* Cd2ZnTe3 in Imm2, orthorhombic: a photodiode's simulation (drift-diffusion, with HSE06's gap and carriers and r2SCAN+rVV10's spectrum) quantum efficiency at a wavelength of 850 nm 0.00 %